| compound | symmetry | system | functional | result |
|---|---|---|---|---|
| Cu3Se2S | Cmcm | (110) surface | r2SCAN | work function Φ 5.3 eV |
| TlHfSe$_{2}$ | P-3m1 | - | G0W0@r²SCAN | quasiparticle band narrowing at the Fermi energy (G₀W₀ on top of r²SCAN) 0.00 %; occupied band width W$_{occ}$ (G0W0 starting from r²SCAN) 8.83 eV; Z(E$_{F}$) from r2SCAN-based G0W0 0.697 |